| compound | symmetry | system | functional | remark | result |
|---|---|---|---|---|---|
| MoSi2 | I4/mmm | free-standing 1.19 nm thick (101) film, 12 atomic layers, both faces Si-terminated and cut 0.99 Å above the next Mo layer, with 7.4 H atoms/nm² adsorbed in an ordered layer on the top face, 300 K, current along [1-1-1] | PBEsol on rescaled r2SCAN geometries | not checked against measurements | ballistic conductance per width (Fermi level shifted by -0.2 eV) 4.13 G₀/nm; ballistic conductance per width (Fermi level shifted by -0.1 eV) 4.47 G₀/nm; ballistic conductance per width (Fermi level shifted by +0.1 eV) 4.25 G₀/nm; ballistic conductance per width (Fermi level shifted by +0.2 eV) 4.08 G₀/nm |
| nickel monosilicide | Pnma | freestanding 1.28-nm-thick (100)-oriented thin film, 20 atomic layers, both faces Si-terminated and cut 0.87 Å above the next Ni layer, with 5.4 Cl atoms/nm² adsorbed in an ordered layer on the top face, 300 K, current along [010] | DFT-r2SCAN | not checked against measurements | ballistic conductance per width 7.98 G₀/nm; ballistic conductance per cross-sectional area 0.484 ×10¹⁵ S/m²; ratio to the bulk's ballistic conductance per area 0.854; ratio to the bulk's conductivity (at the same constant relaxation time) 0.556; ratio to the clean film's ballistic conductance (along the same crystal direction) 0.937 |